Calculated properties

Task: estimate the DFT-r2SCAN result for BaFeP in P4/nmm.
Answer: theoretical E<sub>gap</sub> 0.00 eV

Q: What does DFT-r2SCAN give for trigonal In<sub>2</sub>V<sub>3</sub>HfC<sub>2</sub> in P3m1, No. 156?
A: The theoretical E<sub>gap</sub> is 0.00 eV.

Q: What does HISS give for the hexagonal NbScN<sub>2</sub> (11-20) surface in P6<sub>3</sub>/mmc, No. 194 (7.6 Å thick) (remark: doubtful: the k-points may have missed a band edge, or a crossing of bands)?
A: The theoretical E<sub>gap</sub> is 0.25 eV.

Task: estimate the DFT-HSE06 result for tetragonal IrCrHf<sub>2</sub> in P4/mmm, No. 123.
Answer: theoretical E<sub>gap</sub> 0.00 eV

Q: What does DFT-HSE06 give for the (100) surface of HfTi2N in Cmmm (11.4 Å film)?
A: The theoretical E<sub>gap</sub> is 0.00 eV.

Task: estimate the DFT-HSE06 result for hexagonal Nb<sub>2</sub>YB<sub>6</sub> in P6/mmm, No. 191.
Answer: theoretical E<sub>gap</sub> 0.00 eV

Task: estimate the DFT-HSE06 result for the tetragonal Cu<sub>5</sub>Mo (110) surface in P4/mmm, No. 123 (7.2 Å thick).
Answer: theoretical E<sub>gap</sub> 0.00 eV

Q: What does LAK give for cubic Pt<sub>3</sub>S<sub>2</sub>O<sub>2</sub> in P4<sub>2</sub>32, No. 208?
A: The theoretical E<sub>gap</sub> is 0.00 eV.